First-principles data

According to r2SCAN+rVV10, a-C₅₁H₄₉ (1.536 g/cm3) (remark: a learned potential made the glass) has a pressure of 4.0 GPa.